{"compound": "cation–anion codoped Pca2₁ ZrO2 (Ga on 12.5% of cation sites, F on 6.25% of anion sites)", "system": "σ = 0, Zr28Ga4O60F4 SQS (one configuration), homogeneous P reversal through Pbcm, O anions traversing the metal planes", "method": "LDA", "remark": "the same calculation in r2SCAN+rVV10 missed its lab check; real films switch at far lower fields", "ideal coercive field from the steepest point of the switching energy profile, forward [MV/cm]": 11.6, "ideal coercive field from the steepest point of the switching energy profile, backward [MV/cm]": 11.9}
{"compound": "Ti5Si3", "space_group": "No. 193", "system": "Li-for-Si substitution (LiSi)", "method": "optB86b-vdW on r²SCAN geometries", "remark": "not checked against measurements", "heat of solution of lithium (references: bulk Li and bulk Si) [eV]": 3.50}